## Ba6Zn2CdIn3 (Immm)
DFT (PBEsol) results
density of states within about 0.4 eV of the Fermi energy: 0.732 states/eV per atom

## Mo3Ni2AgAl15 (Cm)
DFT (LDA) results
density of states within about 0.4 eV of the Fermi energy: 0.502 states/eV per atom

## TaSn2 (Fddd)
DFT (r2SCAN) results
density of states within about 0.4 eV of the Fermi energy: 0.475 states/eV per atom

## MgMnCu4Zn2 (P4/mmm), +3% biaxial strain in the (100) plane, other dimensions held
DFT (r2SCAN) results
density of states within about 0.4 eV of the Fermi energy: 0.304 states/eV per atom
highest spin magnetic moment among all atomic sites: 4.019 μ_B

## Co4Si (I4/m), spins ferromagnetic
hybrid DFT (HSE06) results
density of states within about 0.4 eV of the Fermi energy: 0.260 states/eV per atom
spin polarization ratio near the Fermi energy: -0.32 %
highest spin magnetic moment among all atomic sites: 1.778 μ_B

## Hf2TiPd4Bi4 (Pm)
DFT (PBEsol) results
density of states within about 0.4 eV of the Fermi energy: 0.571 states/eV per atom

## AuSbAs (P2_13), at 2 GPa
DFT (PBEsol) results
density of states within about 0.4 eV of the Fermi energy: 0.386 states/eV per atom

## Mo3GaC2 (P6_3/mmc)
DFT (LDA) results
density of states within about 0.4 eV of the Fermi energy: 0.685 states/eV per atom